gaseous GeH2F2, name: difluorogermane by binary-encounter-Bethe (BEB) theory on Hartree-Fock orbitals with an ωB97M-V threshold (remark: not checked against measurements) → total ionisation cross section σ_ion for 15 eV electrons 0.173 Å², total ionisation cross section σ_ion for 20 eV electrons 0.902 Å², total ionisation cross section σ_ion for 30 eV electrons 2.65 Å², total ionisation cross section σ_ion for 50 eV electrons 4.37 Å², total ionisation cross section σ_ion for 70 eV electrons 5.00 Å², total ionisation cross section σ_ion for 100 eV electrons 5.19 Å²
clean Ru(0001), reaction HfI4 → HfI3* + I* at a full inhibitor layer of acetic acid (bound by AcOH → C2H3O2* + ½ H2; 7.6 per nm²), surface cell area 1.57 nm², p = 10 Pa by transition-state theory on rev-vdW-DF2//r²SCAN+rVV10 (remark: not checked against measurements; from a constrained structure, not a true saddle; the inhibitors move aside, over an unknown barrier; the top may be a constrained point on the way into the layer; with estimated vibrations) → Arrhenius activation energy E_a with the adsorbed state as initial state, T = 250 °C 1.38 eV, log10 of the surface reaction rate constant relative to the adsorbed state, k in s⁻¹, T = 250 °C -0.3, decadic logarithm of the reverse reaction rate constant, k in s⁻¹, at 250 °C -4.5, log10 of the reactive uptake coefficient at 250 °C -15.1
Ni(tmeda)Cl2 adsorbed on Ni/Si-terminated NiSi(111), tmeda: tetramethylethylenediamine by rev-vdW-DF2 (remark: this method missed its lab check) → adsorption energy E_ads (negative = bound) -2.21 eV, formation energy relative to Ni(s), CH4(g), NH3(g), HCl(g) and H2(g) 2.89 eV
NH2/NH-terminated β-Si3N4(10-10) (4.5 NH2 nm⁻², 4.5 NH nm⁻²), band of the scissor of NH2 bonded to Si (6 modes per cell), 1.3 nm² surface cell by rev-vdW-DF2 (remark: such values missed their lab check in r2SCAN+rVV10) → harmonic vibrational frequency (intensity-weighted average) 1538 1/cm
isolated Ga atom on substrate-free 1T-HfS2 single layer with a cross-layer S vacancy pair on nearest-neighbour top and bottom sites by r²SCAN+rVV10 (remark: not checked against measurements; may not be converged; assumes that the spin changes freely) → out-of-plane migration barrier through the layer from the landing site 0.25 eV
the gas-phase oxidative addition IrCp(CO) + CH4 → IrH(CH3)Cp(CO) by ωB97M-V on a saddle from the learned potential OrbMol-v2 (remark: not checked against measurements; DFT didn't confirm this saddle; strong spin-orbit coupling is left out) → electronic energy of the transition state for step 2 of 2 on the singlet pathway relative to the separated reactants -64.6 kJ/mol
gallium nitride, substitutional Cr on the Ga site (Cr_Ga), spin-polarized, total moment 3 μB at charge state 0 and 4 μB at charge state -1 by DFT-HSE06 (remark: such values missed their lab check) → Franck–Condon energy E_FC in final charge state 0, from the ground-state geometry of initial charge state -1 0.72 eV, Huang–Rhys S of the final charge state 0 after a vertical transition at the geometry of charge state -1 12, effective phonon energy at charge 0, 0/-1 configuration coordinate 57 meV, Franck–Condon energy E_FC in final charge state -1, from the ground-state geometry of initial charge state 0 0.69 eV, Huang–Rhys S of the final charge state -1 after a vertical transition at the geometry of charge state 0 12, effective phonon energy at charge -1, 0/-1 configuration coordinate 52 meV
clean Mo(110), reaction MoCp2H2 → C10H11Mo* + H* (by C-H scission; MoCp2H2 = bis(cyclopentadienyl)dihydridomolybdenum), surface cell area 1.12 nm² by RPBE//r²SCAN+rVV10 (remark: not checked against measurements) → energy change of reaction from isolated reactants to adsorbed products -1.27 eV
rearranged form of hydroxylated hexagonal La2O3(0001), with OH, after adsorbing 6.7 HF per nm², removal of one surface atom as H2O(g), 1.20 nm² cell by HSE06//r²SCAN+rVV10 (remark: not checked against measurements; a rebuilt layer, which a real surface needn't reach; an upper bound) → minimum removal energy over the sites sampled, any ligands coming from the surface 1.02 eV
ZrNiAl-type HfRuP by PBEsol + Boltzmann transport (remark: the same calculation in r2SCAN missed its lab check; the phonons aren't converged; the lattice has imaginary phonons at 295 K in one or more functionals; the mean free path is too short for Boltzmann transport to be reliable) → a-axis phonon-limited resistivity at 295 K 417 micro-ohm cm, phonon-limited electrical resistivity along c at 295 K 78.0 micro-ohm cm, directionally averaged electron-phonon resistivity at 295 K 170 micro-ohm cm
Mo_4 on clean W-terminated WC(0001), prior to any reaction with the substrate by DFT-PBEsol (remark: the same calculation in r2SCAN+rVV10 missed its lab check) → energy of the heaped or upright form less the flat-lying form 1.69 eV
perovskite-phase SrTiO3 with Mg occupying 1 of the Ti sites and La occupying 2 of the Sr sites in 8 formula units, lowest-energy configuration found, zero stress, space group P1, pseudocubic axes a ≤ b ≤ c, single-domain response at 0 K and constant strain by DFT-PBEsol (remark: the same calculation in r2SCAN+rVV10 missed its lab check; functionals disagree on how polar it is; the cell is polar, so this may be a frozen ferroelectric's response; omits the quantum motion that keeps real SrTiO3 non-polar) → average static dielectric constant 136, total (electronic + ionic) dielectric constant along a 124, static dielectric constant along b 171, ε_c(0) 112
NbF5 on clean Cu(111), intact molecule, surface coverage 1.14 nm^-2 by r²SCAN+rVV10 → deformation energy of the surface 0.01 eV, distortion energy of the adsorbate, E_dist,ads 0.43 eV, interaction term of the adsorption energy, with adsorbate and surface in their deformed geometries -1.01 eV, ΔE_c,nl on adsorption (nonlocal dispersion term) -0.38 eV, zero-point vibrational energy difference upon adsorption -0.02 eV, highest adsorbate harmonic frequency 702 1/cm
tetragonal (P42/nmc) ZrO2 with Gd on 6.25% of the cation sites and compensating vacancies on 1.56% of the O sites, clamped to the polar phase's (001) plane at -2% biaxial strain, in its own lowest orientation, one quasi-random Zr30Gd2O63 cell by r²SCAN+rVV10 (remark: this method missed its lab check) → energy relative to the polar o-phase (Pca2_1) film -15.3 meV per formula unit
methylated amorphous SiO2 with 2.8 Si-CH3/nm² and 1.4 OH/nm² (model of SiOCH), reaction O-H* + HfCl4 → O-HfCl3* + HCl at a full inhibitor layer of bis(dimethylamino)dimethylsilane (bound by SiMe2(NMe2)2 + H* → SiC4H12N* + C2H7N; 0.7 per nm²), surface cell area 1.45 nm² by ωB97M-V//r²SCAN+rVV10 (remark: not checked against measurements; one patch of a glass that a learned potential made; the slab may have a lower form) → apparent activation energy relative to the separated reactants 0.21 eV, activation barrier from the adsorbed state 0.75 eV, change in transition-state energy on inhibition, inhibited minus uninhibited, most favourable site on each surface 0.43 eV, energy change of reaction from isolated reactants to adsorbed products -0.17 eV, reaction energy including product desorption, relative to the separated reactants 0.18 eV
amorphous phase of In-Ga-Zn-O with 3:1:2 cation stoichiometry, In atom (bonded to 6 O at 2.11 to 2.33 Å), quenched structure 3, no defects by HSE06 on r²SCAN geometries (remark: such values missed their lab check, which had only other elements; a learned potential made the glass) → indium-115 quadrupolar coupling C_Q -174 MHz
monoclinic zirconia in P2_1/c, F–Cl complex (F_i–Cl_O), charge state 0, at the O site coordinated by 3 Zr at 2.05–2.16 Å by DFT-r2SCAN (remark: such values missed their lab check) → initial-state O 1s core-level binding energy shift relative to the pristine crystal for an atom 3.3 Å from the defect center -0.15 eV, initial-state O 1s core-level binding energy shift relative to the pristine crystal for an atom 3.8 Å from the defect center -0.14 eV, initial-state O 1s core-level binding energy shift relative to the pristine crystal for an atom 3.9 Å from the defect center -0.04 eV, O 1s core-electron binding energy shift ΔCEBE referenced to defect-free bulk (initial-state model, mean of 2 atoms at a distance of 4.3 Å from the defect centre) 0.24 eV
Ta_W+V_S defect complex in free-standing 2H-WS2 single layer by dielectric-dependent range-separated hybrid r²SCAN (remark: a charge is only barely stable; such values missed their lab check) → (+1/0) thermodynamic transition level above the valence band edge 0.05 eV, (+1/0) thermodynamic transition level below the conduction band edge 2.87 eV, (+1/0) charge transition level relative to the vacuum level -6.38 eV
bare W(110), full inhibitor layer of diethyl disulfide (bound by Et2S2 → 2 C2H5S*), 1.48 nm² cell, 2.7 molecules per nm² by r²SCAN+rVV10 → mean d_S-W at the adsorbate-surface interface 2.45 Å, mean Bader charge summed over the atoms of a molecule's largest adsorbed fragment -0.62 e, change in the surface-normal dipole moment per cell compared with the uninhibited surface, positive if its positive end is on the vacuum side 1.83 e Å
low-density a-InGaZnO4 (ρ = 5.53 g/cm³), O atom (bonded to 2 In and 1 Ga at 1.84 to 2.34 Å), quenched structure 5, no defects by LAK on r²SCAN geometries (remark: such values missed their lab check; a learned potential made the glass) → oxygen-17 quadrupolar coupling C_Q 5.51 MHz
O-vacancy defect near the interface of an amorphous HfO2 film on amorphous In3GaZn2O8, a-In3GaZn2O8 side of interface 1, d = 6.4 Å by DFT-r2SCAN (remark: one site in one model; shallow levels aren't counted; a lower structure may be missing) → stable defect charge from VBM to CBM of amorphous In3GaZn2O8 2 e
Bi substituting for Al at the Σ7 (321)[-111] symmetric tilt grain boundary in fcc Al, 52-site bicrystal, 4.9 Å wide at its narrowest, GBs every 14 Å, one Bi atom per 0.30 nm² of GB, strained along the GB normal at 0 K with lateral lattice constants fixed, ε = 0 at the pristine bicrystal length, positive = tensile by DFT-r2SCAN (remark: a rearranged structure's, as it has already given way in part) → σ_nn(ε = 12%) 4.6 GPa, σ_nn(ε = 15%) 5.9 GPa, σ_nn(ε = 15.75%) 5.7 GPa, σ_nn(ε = 16.5%) 5.0 GPa, σ_nn(ε = 18%) 4.4 GPa
Y/W co-substituted Pca2₁ Hf0.5Zr0.5O2 (Y on 12.5% of cation sites, W on 6.25% of cation sites), fully relaxed, single Hf13Zr13Y4W2O64 SQS by r²SCAN+rVV10 (remark: not checked against measurements) → ⟨ε_∞⟩ 4.90
In-adatom-stabilized clean InN(0001)-(2×2) surface, reaction SiH4(g) → SiH3* + H* (dissociative adsorption; SiH3 goes to the In adatom and H to the In rest atom) at an adatom and the nearest rest atom (bare In and bare In), 1.30 nm² supercell by transition-state theory on RPBE//r²SCAN+rVV10 (remark: r2SCAN+rVV10 missed its lab check on barriers; its electronic state is in doubt; other bonds change too) → log₁₀ of the rate of crossing the barrier from the gas, per free site, in s⁻¹, at p = 1 Torr and T = 400 °C -1.0, log₁₀ of the rate of crossing the barrier from the gas, per free site, in s⁻¹, at p = 1 Torr and T = 550 °C -0.4, log₁₀ of the rate of crossing the barrier from the gas, per free site, in s⁻¹, at p = 1 Torr and T = 700 °C 0.1
aqueous cleavage of the Zn-O bond of Zn(OH)(H2O)2-OIn(OH)2(H2O) (a cluster model of an oxide of In, Ga, Zn or Sn, such as IGZO or ITO) by F⁻, 3 additional explicit water molecules, 1 M etchant, pathway in which the metal first binds the incoming group by PBE0-D3(BJ)/SMD//B3LYP-D4 (remark: this method missed its lab check; includes the metal's uptake of water; the metal may hold too few waters; forms with a further bridge, which can be much lower, were left out) → Gibbs free energy of association of the separated reactants into the reactant complex at 25 °C 6.3 kJ/mol, ΔG_TS1 relative to the sum of the isolated reactants (Zn–F bond making, T = 25 °C) 27.3 kJ/mol, ΔG(INT) relative to isolated reactants (bond unbroken, new metal-bound group other than H₂O, T = 25 °C) -3.8 kJ/mol, free energy of the second transition state (Zn–O bond breaking) relative to the isolated reactants at 25 °C 30.6 kJ/mol, ΔG(separated reactants → product complex) at 25 °C 12.7 kJ/mol
solid CCl3F3Si (SMILES FC(F)(F)[Si](Cl)(Cl)Cl), molecular crystal, sp. gr. C2/m, Z(primitive) = 2 by r²SCAN+rVV10//rev-vdW-DF2 (remark: the same calculation in rev-vdW-DF2 missed its lab check on differences between like compounds; melting and decomposition are ignored) → decimal logarithm of the saturated vapour pressure in Pa at -125 °C -3.2, decimal logarithm of the saturated vapour pressure in Pa at -75 °C 1.2, decimal logarithm of the saturated vapour pressure in Pa at -25 °C 3.7, decimal logarithm of the saturated vapour pressure in Pa at 25 °C 5.4, sublimation point at 1 Torr 214 K
bilayer of MoSSe (S-Mo-Se from the bottom) on MoSSe (Se-Mo-S from the bottom) in AbA BaB stacking, stacking sequence read from the bottom up, capital letters denote anions by HSE06 on r²SCAN+rVV10 geometries (remark: not checked against measurements) → zone-center VBM energy with the top-side vacuum level set to zero -5.129 eV, fraction of the VBM state localized on layer 1 from the bottom 50 %, fraction of the VBM state localized on layer 2 from the bottom 50 %, CBM energy at the K point referenced to the top-surface vacuum level -3.633 eV, contribution of layer 1 from the bottom to the conduction band minimum 50 %, contribution of layer 2 from the bottom to the conduction band minimum 50 %
pair of neutral Xe and Os atoms in vacuum, ΔE = E_pair − ΣE_atom, lowest electronic state identified by scalar-relativistic PBE0 (remark: not checked against measurements) → interaction energy at a separation of 0.4 Å 8704.7 eV, interaction energy at a separation of 0.45 Å 6044.4 eV, interaction energy at a separation of 0.5 Å 4348.8 eV, interaction energy at a separation of 0.6 Å 2418.1 eV, interaction energy at a separation of 0.7 Å 1397.0 eV, interaction energy at a separation of 0.8 Å 831.1 eV
dissociation of adsorbed SiH3CH3 into adsorbed CH3 and SiH3 on the Si-terminated (112) surface of tetragonal MoSi2 by harmonic transition-state theory on RPBE//rev-vdW-DF2 (remark: the surface itself rearranges) → log10 of the reverse rate constant in s⁻¹ at 300 °C, per site at unit coverages -10.5, base-10 logarithm of the reactive sticking coefficient at 300 °C -17.8
Ru at the Cu(111)/C-terminated 3C-SiC(-1-1-1) coincidence interface, areal solute density 1/0.72 nm⁻², commensurate 13:9 surface cells, θ = 13.9°, ε(SiC) = -1.4%, -1.4% by DFT-r2SCAN (remark: not checked against measurements; an idealized interface, with no sites tried inside the SiC) → ΔE_seg^s, bulk Cu substitutional site → Cu fracture surface (negative if segregation is favored) 0.12 eV
a-SiOCN (11 at.% H, Si40O40N18C10H14 supercell), reaction Si-N + NH3 → Si-NH2 + H-N of one molecule with one Si-N bond, for one 1.8 Å Si–N bond chosen for a low-energy transition state, attacked Si bonded to 1 O, 2 N and 1 C, leaving N bonded to 3 Si at 111° and 131° to that bond by r²SCAN on r²SCAN+rVV10 geometries (remark: barely checked against measurements; the glass is a bond-switching model; other bonds change too; probably about 0.2 eV too low, to judge by coupled cluster on molecules; includes the molecule's move from another atom, where it may react more easily) → energy barrier relative to the most stable pre-reaction complex at the bond 0.71 eV
bimolecular gas-phase O-transfer step from MoO2Cl2 + CO to MoOCl2 + CO2 by PW6B95-D3(BJ)//ωB97X-D3(BJ) (remark: the same calculation in ωB97M-V missed its lab check on activation energies) → H(TS) − H(separated reactants) at 298 K on the triplet (S = 1) surface 245.5 kJ/mol